Computed values

Compound, Space group, Case, Theory, Remark, γ_surf [J m⁻²], expt.
In3GaSb4, Cm, "(010) surface, 11.5 Å film", PET-MAD-S 1.6 (machine-learned potential), -, 0.5, -
MgTa2O6, P42/mnm, "(001) surface, 9.2 Å film", DFT (PBE), doubtful: it includes the strain energy of another functional's geometry, 1.9, -
MgCdSSe, P3m1, "(11-20) surface, 4.2 Å film", r2SCAN meta-GGA, -, 0.4, -
rhombohedral TiHfCN, "R3m, #160", "(11-20)-oriented surface, d_slab = 7.9 Å", PET-MAD-S 1.6 (machine-learned potential), -, 3.6, -
In, Im-3m, "(001) surface, 11.2 Å film", DFT (PBEsol), -, 0.5, "In (phase not stated): mean surface energy = 0.674 J/m² (high temperature, printed temperature unit doubtful)"
orthorhombic HZO (HfZrO4), "Pmmn, #59", "(100)-oriented surface, d_slab = 5.4 Å", DFT (PBE), -, 1.6, -
monoclinic Ta5VC6, "C2/m, #12", "(100)-oriented surface, d_slab = 13.2 Å", PET-MAD-S 1.6 (machine-learned potential), -, 1.3, -
hexagonal Co2AsI, "P-6m2, #187", "(11-20)-oriented surface, d_slab = 5.4 Å", BLYP, doubtful: it includes the strain energy of another functional's geometry, 0.0, -
rhombohedral Cd5S3Se2, "R3m, #160", "(11-20)-oriented surface, d_slab = 4.2 Å", SCAN, doubtful: it includes the strain energy of another functional's geometry, 0.4, -
Fe2S3, R-3c, "(0001) surface, 7.0 Å film", DFT (PBE), doubtful, 0.6, -
cubic strontium fluoride, -, "(111)-oriented surface, d_slab = 16.9 Å", rSCAN, doubtful: it includes the strain energy of another functional's geometry, 0.5, "surface energy = 0.43 J/m² (single crystal, (111) face, cleavage)"
tetragonal WSi2, I4/mmm, "(100) surface, 4.8 Å film", PET-OMAD-S (machine-learned potential), -, 2.8, -
trigonal YScAlN3, "P3m1, #156", "(11-20)-oriented surface, d_slab = 4.8 Å", DFT-LDA, doubtful: it includes the strain energy of another functional's geometry, 2.8, -
trigonal CdMgTe2, "P3m1, #156", "(11-20)-oriented surface, d_slab = 11.4 Å", DFT (PBE), -, 0.2, -
chalcopyrite silver aluminium sulfide, -, "(110)-oriented surface, d_slab = 6.0 Å", PBEsol+D3(BJ), doubtful: it includes the strain energy of another functional's geometry, 0.8, -
monoclinic GaAl4P4As, "Cm, #8", "(010)-oriented surface, d_slab = 5.9 Å", MACE-MPA-0 (machine-learned potential), -, 0.8, -
Ba4BiSb, I4mm, "(100) surface, 10.7 Å film", DFT (PBE), -, 0.3, -
rutile SnO2, P42/mnm, "(100) surface, 9.6 Å film", rigid-ion Morse (force field), -, 2.2, -
B11 TiAg, "P4/nmm, #129", "(110)-oriented surface, d_slab = 6.1 Å", MACE-MPA-0 (machine-learned potential), -, 1.3, -
tetragonal Al2CoCu, "P4/mmm, #123", "(110)-oriented surface, d_slab = 6.0 Å", SevenNet-0 (machine-learned potential), -, 1.4, -
tetragonal indium bismuthide (InBi), "P4/nmm, #129", "(100)-oriented surface, d_slab = 9.8 Å", WC, doubtful: it includes the strain energy of another functional's geometry, 0.5, -
α-Ti, P63/mmc, "(0001) surface, 4.6 Å film", r2SCAN meta-GGA, -, 2.1, Ti (P63/mmc): mean surface energy = 1.7 J/m²
D011 nickel trialuminide, -, "(010)-oriented surface, d_slab = 7.4 Å", PET-OMat-S (machine-learned potential), -, 1.4, -
Ba3P4, Fdd2, "(010) surface, 18.3 Å film", DFT (PBE), -, 0.4, -